{"compound": "free-standing ZrO2 slab (parent phase: antipolar orthorhombic Pbca, orientation: (100), cation layers: 12)", "system": "indexed on a 10.1 × 5.3 × 5.1 Å cell, bare", "method": "r2SCAN+rVV10", "remark": "not checked against measurements; the k-mesh can miss a band edge", "ionisation energy (mean of both faces) [eV]": 7.38, "electron affinity averaged over both surfaces [eV]": 3.34, "calculated energy gap (counting any surface states) [eV]": 4.04}
{"compound": "vacuum-separated HfO2 (101) slab containing 8 cation planes and constructed from the non-centrosymmetric orthorhombic structure (space group Pca2_1)", "system": "polar axis c, with 1 × (F⁻ added on the positive face and O replaced by F on the negative face) per 36 Å² cell", "method": "HSE06 on r2SCAN+rVV10 geometries", "remark": "not checked against measurements; the k-mesh can miss a band edge", "IE (positive polar face) [eV]": 7.66, "ionization potential of the negatively polarized surface [eV]": 8.24, "electron affinity χ of the positively poled surface [eV]": 2.31, "EA (negative polar face) [eV]": 2.89, "calculated energy gap (counting any surface states) [eV]": 5.35}
{"compound": "freestanding Hf0.5Zr0.5O2 membrane with (001) faces and 7 cation layers, derived from the monoclinic P21/c polymorph", "system": "Hf and Zr in alternate planes, bare", "method": "HSE06 on r2SCAN+rVV10 geometries", "remark": "not checked against measurements; the k-mesh can miss a band edge", "surface ionization potential on the side where the vacuum level lies higher [eV]": 8.02, "ionization potential (IP) at the face with the lower vacuum level [eV]": 7.91, "electron affinity (E_vac − EC), higher-E_vac face [eV]": 3.08, "electron affinity of the surface with the lower vacuum level [eV]": 2.96, "calculated energy gap (counting any surface states) [eV]": 4.94}